We ran DFT-r2SCAN on hexagonal Zn₅Ga [P-62m] and found that its DOS at the Fermi level is 0.23 per eV per atom.

We ran DFT-r2SCAN on MgZn2-type KNa₂ and found that its DOS at the Fermi level is 0.56 per eV per atom.

We ran DFT-r2SCAN on Sc3PdGaAl2Ge2 [Amm2] and found that its DOS at the Fermi level is 0.40 per eV per atom.

When HfTa5B4 [P4/m] is calculated with DFT-r2SCAN, the DOS at the Fermi level is 0.33 per eV per atom.